First-principles data

MgPdSn in F-43m (wavelength: 633, thickness: 10) was studied in DFT (PBEsol), where its least plasma energy over polarisations equals 7.45 eV, its ratio of the second-greatest to the greatest of the three principal plasma energies equals 1, its width of the clear window above the lowest plasmon equals 0.00 eV, its reflectance at 633 nm equals 87 %, its plasmonic quality −ε1/ε2 at 633 nm equals 4.00 and its lightness L* equals 88.